Simulation summary

* amorphous In-Ga-Zn-O (In:Ga:Zn = 1:4:1), O atom (bonded to 2 Ga and 1 Zn; 3.20 Å from the defect) at an O vacancy holding one H (charge +1; as H on metal; the missing O was bonded to 1 In, 2 Ga and 1 Zn; nearest metals Ga at 1.8 Å, Zn at 2.1 Å, Ga at 2.3 Å, In at 2.4 Å and Ga at 3.5 Å): r²SCAN (remark: such values missed their lab check; a learned potential made the glass) quadrupole coupling C_Q of ¹⁷O 4.23 MHz, field-gradient asymmetry η 0.73
* GaAs (110) surface, otherwise clean, reaction In(CH3)2* → InCH3* + CH3* (decomposition of an adsorbed fragment; the group's CH3 moves to a surface Ga atom that is three or more bonds from its site, and its In atom bonds to a surface As atom that is two bonds from its site) at two bonded surface atoms (Ga-CH3 and As-In(CH3)2), 1.35 nm² surface cell: ωB97M-V//r²SCAN+rVV10 (remark: not checked against measurements; the surface rearranged as it relaxed) reaction energy (to the product, at the best site found) 0.13 eV
* oxygen-vacancy–sulfur complex near the interface of an amorphous HfO2 film on amorphous In2O3, at a depth of 5.4 Å in amorphous HfO2 from interface 1: HSE06 (remark: one site in one model; this method missed its lab check) isotropic S-33 hyperfine coupling of the atom with the most spin (charge state +3) 19.4 MHz
* intermediate in the aqueous cleavage of the Si-N bond of Si(NH2)2(OH)-NH2 (a cluster model of silicon nitride) by HF2⁻ with NH4⁺, 3 further explicit waters, etchant at 1 mol/L, its parts already together, associative path; at this point: adduct: B3LYP-D4/C-PCM Si-N distance (bond to the leaving group) 2.010 Å, Si-F distance (new bond) 1.722 Å, angle between the new bond and the bond to the leaving group 179 degrees
* amorphous indium gallium oxide with an atomic In:Ga ratio of 3:1, O atom (of a hydroxyl; neighbours Ga at 2.11 Å (which has 6 O), In at 2.27 Å (6 O), In at 2.57 Å (6 O); H at 0.974 Å; 0.97 Å from the defect) at interstitial H (charge +1; as a hydroxyl; nearest metals Ga at 2.4 Å, In at 2.6 Å, In at 2.7 Å, In at 2.8 Å and In at 3.1 Å), convolved with a 1 eV broadening function, energies calibrated on the observed peak of ZnO: LAK with a full core hole on r²SCAN geometries (remark: not checked against measurements; a learned potential made the glass) peak cross-section of the O K-edge absorption (1st of 3 peaks) 1.31 Mb, peak cross-section of the O K-edge absorption (2nd of 3 peaks) 0.77 Mb, peak cross-section of the O K-edge absorption (3rd of 3 peaks) 0.46 Mb
* m-ZrO2, Y-vacancy pair (Y_Zr–Va_O), charge 0, spin 1/2, on the O site with 3 Zr at a mean 2.09 Å, about C1 symmetry, nucleus: Zr with 6 O at 2.04 to 2.26 Å, with the most spin: HSE06 net spin on the atom (in its Voronoi cell) 0.307 electrons, net s spin on the atom (in its PAW sphere) 0.025 electrons, net p spin on the atom (in its PAW sphere) 0.008 electrons, net d spin on the atom (in its PAW sphere) 0.112 electrons, net f spin on the atom (in its PAW sphere) 0.001 electrons
* O vacancy beside 2 Al dopants that replace 2 Hf near the m-HfO2(001)/amorphous SiO2 interface, distance to interface 1 = 0.2 Å, in m-HfO2: HSE06 (remark: one site in one model; the defect moves or rebonds away from this site; a nearby site is lower; a lower state of another sort isn't counted; a hybrid's energy for a metal is a doubtful reference; not checked against measurements) passivation reaction energy (negative if exothermic) exchanging atoms with fcc Al and hcp Hf (Fermi level at mid-gap of monoclinic HfO2) 6.15 eV
* α-cristobalite SiO2(101) with 4.9 Q³ silanols/nm², Si atom (in C6H18BiClSbSi2; bonded to 3 C and Sb; one of 2 alike) of the adsorbed product of the step O-BiCl2* + Sb(SiMe3)3 → O-BiCl(Sb(SiMe3)2)* + SiMe3Cl (earlier: BiCl3 binds at O-H and loses Cl as HCl), θ = 0.61 nm⁻²: r²SCAN ΔSCF on r²SCAN+rVV10 geometries (remark: its lab check passed, but had no case like this; the product may have lower forms) initial-state part of the Si 2p3/2 shift (relative to the substrate's own line) -2.11 eV
* zinc blende Si0.5Ge0.5, Co in an interstitial position (Co_i), an ordered alloy, charge +1, spin 1, about Td symmetry, nucleus: Ge with 4 Si at 2.40 to 2.44 Å and 1 Co at 2.81 Å, 2.81 Å from the atom with the most spin, mean of 6 alike: DD-PBE0 on HSE06 geometries net spin on the atom (in its Voronoi cell) 0.000 electrons
* amorphous In-Ga-Zn-O (In:Ga:Zn = 2:3:1), Ga atom (bonded to 5 O; 3.80 Å from the defect) at an O vacancy (charge +2; the missing O was bonded to 4 In; nearest metals In at 2.2 Å, In at 2.4 Å, In at 2.6 Å, Ga at 2.7 Å and In at 2.8 Å): r²SCAN (remark: such values missed their lab check; a learned potential made the glass) quadrupole coupling C_Q of ⁷¹Ga 10.9 MHz, field-gradient asymmetry η 0.73
* reaction Al(N(CH3)2)2(Me-amd)* → Al(N(CH3)2)(Me-amd)* + N(CH3)2* on Al-terminated NiAl(100), Me-amd: N,N'-dimethylacetamidinate: harmonic transition-state theory on optB88-vdW//rev-vdW-DF2 (remark: the same calculation in rev-vdW-DF2 missed its lab check on barriers; the barrier may be far too high, as the path may not begin at the reactant's lowest pose; no saddle, as the path falls straight to the products) log10 of the forward rate constant in s⁻¹ (200 °C) 5.4, log10 of the forward rate constant in s⁻¹ (300 °C) 6.7, log10 of the forward rate constant in s⁻¹ (400 °C) 7.6, log10 of the backward rate constant in s⁻¹ (300 °C, per site at unit coverages) 6.4, log10 of the reaction probability per collision from the gas (300 °C) 0.0
* the aqueous cleavage of the Ge-Si bond of GeH3-SiH3 (a cluster model of SiGe) by water (helped by NH3), 3 further explicit waters, etchant at 1 mol/L, direct path with no adduct: ωB97M-V/C-PCM//B3LYP-D4 (remark: this method missed its lab check; no saddle was found, so a constrained structure stands in for it) Gibbs energy of the first transition state relative to the separated reactants (Ge-O forms, Ge-Si breaks and H transfer, 25 °C) 156.6 kJ/mol
* single Al adatom on bare CoSi2(111), ending in a Si-Co-Si trilayer: RPBE (remark: the same calculation in r2SCAN+rVV10 missed its lab check on barriers) hopping diffusion barrier in the easiest direction 0.994 eV
* CF2C(O)CHC(CF)O* dissociating to CC(O)CHC(CF2)O* + F* on Al/Cu-terminated θ-CuAl2(101): rev-vdW-DF2 C-F distance in the transition state (breaking bond) 1.75 Å, magnitude of the transition state's imaginary frequency (rigid slab) 258 cm-1, net Bader charge on the adsorbate in the transition state -3.53 e, zero-point correction to the forward barrier -0.08 eV
* zinc blende BN, Ti substitutional on B (Ti_B), spin-1/2 center with net charge 0 and nearly D2d geometry: r²SCAN on HSE06 geometries net spin on all the B atoms 0.08 electrons, net spin on all the N atoms 0.08 electrons, net spin on all the Ti atoms 0.83 electrons
* a shorted capacitor of polar (Pca21) Hf0.5Zr0.5O2 (001) between RuAl(110) electrodes, 8 cation planes thick, ordered alloy, CsCl-type RuAl strained to fit the film, abrupt single-domain model, polarization counted from cubic fluorite: TASK on r²SCAN+rVV10 geometries (remark: not checked against measurements) out-of-plane electric field in the film (negative if it opposes the polarization) 0.3 MV/cm
* (31-41) twinning boundary in Hf (hcp): LAK + Landauer transport (remark: the same calculation in r2SCAN missed its lab check) specific resistance 3.91 fΩ m², mean electron reflection probability 66.5 %, Landauer conductance per area 0.1702 ×10¹⁵ S/m²
* the reaction SiCl2* → SiCl* + Cl* on Si-terminated Mo3Si(110) precovered with 4.4 Cl per nm², 1.35 nm² cell: harmonic transition-state theory on optB88-vdW//rev-vdW-DF2 (remark: the same calculation in rev-vdW-DF2 missed its lab check on clean surfaces' barriers; any barrier to entering the layer is left out) log10 of the reaction probability per collision from the gas (300 °C, if the layer doesn't block it) 0.0
* bare (111)-oriented Rh, band of the rock of CH3 bonded to In (the highest in wavenumber of 3 such; one mode per cell) at the reacting site after the step InMe3 → InMe2* + Me*, cell area 1.0 nm²: r²SCAN+rVV10 (remark: not checked against measurements; the product may have lower forms) infrared intensity (per cell, field normal to the surface) 39 km/mol
* inward F diffusion at the C54 TiSi2(131) surface with Si/Ti termination, axes a < b < c, the most weakly bound atom of an adsorbed layer of 9.5 F atoms/nm² (7 per cell), with the others left on the surface, from its most stable site up to 2.15 Å deep to that 2.15 to 4.3 Å deep: RPBE on rescaled rev-vdW-DF2 geometries (remark: not checked against measurements; metastable, as a structure with a displaced host atom lies over 1 eV lower; the saddle leads to a state with a displaced host atom; not the effective barrier, as the route passes a lower minimum that would trap the atom) energy of the saddle point relative to the starting site (without zero-point energy) 0.84 eV
* ordered Ga0.25Al0.75P (P-43m, cubic), Nb substitutional on Al (Nb_Al), alloy with ordered site occupancies: r²SCAN distance from the Nb atom to its nearest neighbour, P (charge +1) 2.44 Å, displacement of the Nb atom from the lattice site (charge +1) 0.01 Å, distance from the Nb atom to its nearest neighbour, P (charge 0) 2.47 Å, displacement of the Nb atom from the lattice site (charge 0) 0.01 Å
* amorphous Si3N4 with F and NH surface densities of 4.3 and 4.3 nm⁻², respectively, etch step H(g) → H (on the site's neighbour N), with the surface's Si-N parted (the first reaction of H• near the Si-N back bond of (*N)2SiF2; once the site has reacted with 1 HF), near the site: one N that starts bonded to Si at 1.72, Si at 1.74 and Si at 1.77 Å, 1.16 nm² cell: r²SCAN+rVV10 (remark: one patch of a glass that a learned potential made; one site of one small amorphous model; the surface is metastable, as it has a lower form) zero-point correction to the activation barrier (from the adsorbed state) 0.08 eV, zero-point correction to the transition-state energy (relative to the separated reactants) 0.11 eV, zero-point correction to the adsorption energy before reaction 0.03 eV
* Sn segregated at the Σ7 (321)[-111] symmetric tilt grain boundary in fcc Ir, 0.83 nm² per solute atom: RPBE (remark: only its sign in r2SCAN was checked against measurements) Rice-Wang change in the work of separation per solute atom (negative if embrittling) (solute left where the cleavage finds it) -1.56 eV
* Pt(CH3)3Cp adsorbed on Pt(111): rev-vdW-DF2 shortest bond from adsorbate C to surface Pt 2.14 Å, longest Pt-C bond length within the adsorbate 2.29 Å, longest C-C bond length within the adsorbate 1.51 Å